formula	system	functional	remark	top-minus-bottom electron barrier asymmetry at D = 0, expressed as a voltage [V]
shorted capacitor of wurtzite Al0.67Sc0.33N (0001) on Pt(111) and under Ti-ended TiN(111)	8 cation planes thick, ordered alloy with zigzag chains of the rarer cation, fcc Pt and rock-salt TiN strained to fit the film, abrupt single-domain model	PBEsol on r2SCAN+rVV10 geometries	not checked against measurements; the top electrode is strained by up to 5.6%; such voltages were far off in lab checks, mostly with the wrong sign	-0.73
Al(111)/wz-Al$_{0.67}$Sc$_{0.33}$N(0001)/Al(111) heterostructure under short-circuit conditions	8 cation planes thick, ordered alloy with zigzag chains of the rarer cation, fcc Al strained to fit the film, abrupt single-domain model, with 1/3 N removed and 1/3 O added for each outermost cation at its top interface	PBEsol on r2SCAN+rVV10 geometries	not checked against measurements; an electrode reconstructed; a band edge may be pinned at the Fermi level; such voltages were far off in lab checks, mostly with the wrong sign	-0.34
short-circuited Ir/BaTiO$_{3}$/Ir heterostructure (tetragonal P4mm film, all layers (001)-oriented)	16 cation planes thick, ending in TiO2 below and BaO above, fcc Ir strained to fit the film, abrupt single-domain model	PBEsol on r2SCAN+rVV10 geometries	not checked against measurements; carriers spilled into the film in r2SCAN+rVV10, so barriers and fields reflect a pinned band edge, not the interface; such voltages were far off in lab checks, mostly with the wrong sign	0.28
zero-bias junction of FE Hf$_{0.5}$Zr$_{0.5}$O$_{2}$(001) (Pca2_1) with Ti-terminated TiN(111) on both sides	8 cation planes thick, ordered alloy, rock-salt TiN strained to fit the film, abrupt single-domain model, polarization counted from cubic fluorite, with 1 O removed for each outermost cation at its top interface	RPBE on r2SCAN+rVV10 geometries	not checked against measurements; a band edge is near the Fermi level in r2SCAN+rVV10, so carriers may spill into the film; such voltages were far off in lab checks, mostly with the wrong sign	-0.04
a shorted capacitor of polar (Pca21) Hf0.5Zr0.5O2 (001) between Mo(110) electrodes	8 cation planes thick, ordered alloy, bcc Mo strained to fit the film, abrupt single-domain model, polarization counted from cubic fluorite, with 1/2 O removed and 1/2 F added for each outermost cation at its top interface	PBEsol on r2SCAN+rVV10 geometries	not checked against measurements; such voltages were far off in lab checks, mostly with the wrong sign	-0.01
ferroelectric Pca2_1 Hf$_{0.5}$Zr$_{0.5}$O$_{2}$(001) film sandwiched between W(110) electrodes under short-circuit conditions	8-cation-layer ordered-alloy film, bcc-W electrodes strained to the film lattice, monodomain, sharp interfaces, P relative to cubic fluorite, top interface with 1/6 extra O per terminal cation	RPBE on r2SCAN+rVV10 geometries	not checked against measurements; such voltages were far off in lab checks, mostly with the wrong sign	-0.01
a shorted capacitor of wurtzite Al0.67Sc0.33N (0001) on Ti-ended TiN(111) and under Ru(0001)	8 cation planes thick, ordered alloy with zigzag chains of the rarer cation, rock-salt TiN and hcp Ru strained to fit the film, abrupt single-domain model	TASK on r2SCAN+rVV10 geometries	not checked against measurements; the bottom electrode is strained by up to 5.6%; such voltages were far off in lab checks, mostly with the wrong sign	0.49
a shorted capacitor of wurtzite Al0.67Sc0.33N (0001) between Ti-ended TiN(111) electrodes	8 cation planes thick, ordered alloy with zigzag chains of the rarer cation, rock-salt TiN strained to fit the film, abrupt single-domain model, with 1/3 N removed for each outermost cation at its top interface	TASK on r2SCAN+rVV10 geometries	not checked against measurements; the electrode is strained by up to 5.6%; such voltages were far off in lab checks, mostly with the wrong sign	-0.70
a shorted capacitor of wurtzite Al0.67Sc0.33N (0001) between Mo(110) electrodes	8 cation planes thick, ordered alloy with zigzag chains of the rarer cation, bcc Mo strained to fit the film, abrupt single-domain model, with 1 N added for each outermost cation at its top interface	RPBE on r2SCAN+rVV10 geometries	not checked against measurements; an electrode reconstructed; such voltages were far off in lab checks, mostly with the wrong sign	0.81
ferroelectric Pca2_1 Hf$_{0.5}$Zr$_{0.5}$O$_{2}$(111) film sandwiched between Ru(0001) electrodes under short-circuit conditions	6 cation planes thick, ordered alloy, hcp Ru strained to fit the film, abrupt single-domain model, polarization counted from cubic fluorite, with 1 O removed for each outermost cation at its top interface	LDA on r2SCAN+rVV10 geometries	not checked against measurements; such voltages were far off in lab checks, mostly with the wrong sign	-0.29
SrRuO$_{3}$/t-BaTiO$_{3}$ (P4mm)/SrRuO$_{3}$ (001) junction with RuO$_{2}$-terminated electrodes at zero bias (short circuit)	17 cation planes thick, ending in BaO, cubic perovskite SrRuO3 strained to fit the film, abrupt single-domain model, with Sr in place of all the outermost cations at its top interface	LDA on r2SCAN+rVV10 geometries	not checked against measurements; sensitive to spin; a band edge may be pinned at the Fermi level; such voltages were far off in lab checks, mostly with the wrong sign	0.06
Pt(111)/wz-Al$_{0.67}$Sc$_{0.33}$N(0001)/Pt(111) heterostructure under short-circuit conditions	8 cation planes thick, ordered alloy with zigzag chains of the rarer cation, fcc Pt strained to fit the film, abrupt single-domain model, with 2/3 N added for each outermost cation at its top interface	RPBE on r2SCAN+rVV10 geometries	not checked against measurements; an electrode reconstructed; such voltages were far off in lab checks, mostly with the wrong sign	0.28